{"formula": "francium chromium fluoride (Fr₂CrF₅)", "sg": "No. 123", "xc": "HSE06 hybrid DFT", "theoretical energy band gap [eV]": 4.88}
{"formula": "Pd₂Bi₃ intermetallic", "sg": "No. 167", "xc": "r2SCAN+rVV10", "formation energy per atom [eV per atom]": -0.20}